Simulation summary

## polar orthorhombic ZrO2 (space group 29) with cation-site Ca at 3.12% and compensating O vacancies on 1.56% of the O sublattice, (001) film with ε_xx = ε_yy = +1% in the film plane, one Zr31CaO63 SQS supercell, all polar units switched together via the tetragonal phase
r²SCAN+rVV10 results
remark: this method missed its lab check; real films switch at far lower fields
forward intrinsic coercive field (maximum-slope estimate from the switching path): 7.7 MV/cm
intrinsic coercive field for backward switching, from the steepest slope of the energy path: 5.6 MV/cm